Task: estimate the r²SCAN result for an In atom (bonded to 5 O; 3.39 Å from the defect) at an O vacancy holding one H (charge +1; as H on metal; the missing O was bonded to 1 In, 1 Ga and 2 Zn; nearest metals Zn at 1.6 Å, In at 2.2 Å, Zn at 2.6 Å, Ga at 3.1 Å and In at 3.4 Å) in amorphous InGaZnO4 (cooled at 270 K/ps) (remark: such values missed their lab check, which had only other elements; a learned potential made the glass; includes a lasting rearrangement of the glass; the sign means little, as η is near 1).
Answer: quadrupole coupling C_Q of ¹¹⁵In -118 MHz and field-gradient asymmetry η 0.91